When adsorbed O2 on Co(0001) is calculated with rev-vdW-DF2 (remark: some starts fell apart, so it may be short-lived), the shortest bond from adsorbate O to surface Co is 1.95 Å and the O-O bond length within the adsorbate is 1.34 Å.